DFT results

bare β-Ga2O3(010), surface O atom (bonded to 2 Ga, and to Zr of the adsorbate; 0.1 Å below the adsorbate-free surface's top heavy atom; one of 2 alike) beside reacted ZrCl4 (split into Cl3Zr (on Ga and O) and Cl (on Ga)), coverage 0.73 per nm² by HSE06 ΔSCF on r2SCAN+rVV10 geometries (remark: its lab check passed, but had no case like this; the surface is metastable, as it has a lower form; other products may be lower) → BE(O 1s) relative to E_vac of the surface prior to adsorption (single-line experimental calibration) 535.99 eV, ΔBE(O 1s) vs. the substrate peak -0.30 eV